Simulation summary

surface-fluorinated monoclinic HfO₂(001) bearing 7.6 bridging fluorine atoms per square nanometer, reacted HF (split into F (on Hf) and H (on O)), θ = 0.95 nm⁻² | r²SCAN on r²SCAN+rVV10 geometries (remark: one of several forms of this termination; the surface is metastable, as it has a lower form; other products may be lower) | shift of the vacuum level by the adsorbate (relative to the adsorbate-free surface): 0.05 eV
α-cristobalite SiO₂(101) with 4.9 Q³ silanols/nm², reacted Al(NEt2)3 (turned into C12H31AlN3 (with H from the slab, on O)), θ = 0.61 nm⁻² | r²SCAN on r²SCAN+rVV10 geometries (remark: other products may be lower) | shift of the vacuum level by the adsorbate (relative to the adsorbate-free surface): -0.73 eV
a-Al₂O₃ (7.2 F/nm²), intact adsorbed ClF3, θ = 0.90 nm⁻² | r²SCAN on r²SCAN+rVV10 geometries (remark: one small patch, and a learned potential made the glass; the surface is metastable, as it has a lower form; partly dissociated, with a bond stretched by over 18%; a bond of the surface opens) | shift of the vacuum level by the adsorbate (relative to the adsorbate-free surface): -0.44 eV
bare (100)-oriented silicon surface with asymmetric dimers in a primitive (2×2) pattern, reacted Sn(NMe2)4 (split into C6H18N3Sn (on Si) and C2H6N (on Si)), θ = 0.85 nm⁻² | r²SCAN on r²SCAN+rVV10 geometries (remark: other products may be lower) | shift of the vacuum level by the adsorbate (relative to the adsorbate-free surface): -1.33 eV
adsorbate-free β-Si₃N₄(0001), reacted BCl3 (split into BCl2 (on N and Si) and Cl (on Si)), θ = 0.67 nm⁻² | r²SCAN on r²SCAN+rVV10 geometries (remark: the surface is metastable, as it has a lower form; other products may be lower) | shift of the vacuum level by the adsorbate (relative to the adsorbate-free surface): -0.27 eV